Calculated properties

| Formula | System | Method | Remark | In 3d5/2 core-level shift with respect to the substrate line [eV] | Initial-state part of BE(In 3d5/2) − BE(substrate In 3d5/2) [eV] | In 3d5/2 XPS shift due to final-state effects, measured from the substrate's own peak [eV] |
|---|---|---|---|---|---|---|
| clean In2O3(111) (bixbyite, space group Ia-3) | surface In atom (bonded to 5 O, and to O of the adsorbate; 1.0 Å below the adsorbate-free surface's top heavy atom; one of 2 alike) beside intact adsorbed acetylacetone (enol), areal coverage of 0.56 per square nanometer | r²SCAN ΔSCF on r²SCAN+rVV10 geometries | at best metastable, as a reacted form is lower | 0.08 | -0.08 | 0.16 |